DFT results

With DFT-HSE06, we obtain for Hg incorporated on the Au sublattice (next to 4 Ag and 8 Au) in Au5Ag4 (I4/mmm, tetragonal) (1 out of 15) (remark: doubtful: it includes the strain energy of another functional's geometry) a substitution energy of 0.17 eV. Calculations on the (010) surface of Al2NP (Cm) (5.2 Å film) with DFT-HSE06 yield an electron affinity of 4.05 eV. Calculations on Hf4O(010) (Fdd2, orthorhombic) (13.9-Å-thick slab) with SOGGA yield a theoretical band gap of 0.00 eV. With rev-vdW-DF2, we obtain for neutral antisite Te on the Sc sublattice (5-fold site) in Sc8P3Te3S (R-3m, rhombohedral) (30-atom host supercell, chemical potentials taken from the elemental phases) (remark: doubtful: it includes the strain energy of another functional's geometry) a formation energy of -1.22 eV. With DFT-r2SCAN, we obtain for a neutral Mg vacancy (next to 12 Mg) in Mg14SiSb (P-6m2) (32-atom cell) a mean outward shift of the defect site's first shell of neighbours of -0.024 Å and a largest shift of a host atom of 0.135 Å. Calculations on a (101)-oriented slab of Ti3MoCo2 (~9 Å thick ({310} of the parent cubic lattice)) with DFT-HSE06 yield a work function of 4.00 eV. With DFT (LDA), we obtain for As incorporated on the Si sublattice in Co2AlSi2 (P-3m1, trigonal) (1 out of 18) a density of states within about 0.4 eV of the Fermi level of 0.312 states/eV per atom. With DFT-HSE06, we obtain for a neutral H interstitial in La2Rh3Zn (R-3m, rhombohedral) (24-atom host supercell, chemical potentials taken from the elemental phases) (remark: doubtful: it includes the strain energy of another functional's geometry) a formation energy of -0.29 eV.